DFT results

* Ir6YGe3Si [No. 187], (20-21) facet, Ge termination above 2 Ge: r2SCAN work function φ 4.7 eV
* SnPdAg2F8 [No. 2], (100) facet, Ag termination above F: r2SCAN half the trace of the surface stress tensor (tensile positive) 0.0 N/m
* NbFeP [Pnma], (100) surface, ending in half a plane of Nb over Fe: r2SCAN work function φ 3.8 eV
* SnAg2BaSeS3 [No. 1], La atom occupying a Ba lattice site (La_Ba), at the allowed chemical potentials that minimize its formation energy: r²SCAN+rVV10 with HSE06 band edges (remark: further charges may be stable) energy of defect formation with the Fermi level at the gap centre 1.29 eV
* SrHfxSn1−xO3 (x = 0.125) [No. 140], chemically disordered alloy: r2SCAN (remark: The cell didn't keep the structure that is given, since the atoms of one kind of site moved 0.32 Å together, so its values are those of a distorted form) E_f -2.6 eV/atom
* BaTe2 [No. 140], Te vacancy (V_Te): DD-RSH-CAM transition level ε(0/-1) measured from the VBM 1.31 eV, transition level ε(0/-1) measured down from the CBM 0.01 eV
* bromellite (BeO), B atom occupying a Be lattice site adjacent to a Be vacancy (B_Be–V_Be): HSE06 transition level ε(+2/+1) measured from the VBM 0.37 eV, transition level ε(+2/+1) measured down from the CBM 9.21 eV, transition level ε(+1/0) measured from the VBM 1.19 eV, transition level ε(+1/0) measured down from the CBM 8.38 eV, transition level ε(0/-1) measured from the VBM 1.87 eV, transition level ε(0/-1) measured down from the CBM 7.71 eV
* PdCa2Ge3 [No. 191], (10-10) facet, a half layer of Ca termination above 2 Ge: r2SCAN work function φ 2.4 eV